Simulation summary

compound & space group & case & theory & remark & isotropic ¹⁷O hyperfine coupling a [MHz] & axial ¹⁷O hyperfine coupling b (A∥ = a + 2b) [MHz] & quadrupole coupling eQVzz/h of ¹⁷O [MHz] & net spin on the atom (in its Voronoi cell) [electrons] \\
\hline
orthorhombic HfO$_{2}$ (hafnium(IV) oxide) & #29 & In substituting for Hf (In$_{Hf}$), charge +1, spin 1, about C1 symmetry, nucleus: O with 3 Hf at 2.11 to 2.25 Å and 1 O at 2.34 Å, 4.43 Å from the atom with the most spin & DD-PBE0 on HSE06 geometries & a lower, rearranged state exists; the electron may be partly the host's own & -23.0 & -33.0 & -5.79 & 0.413 \\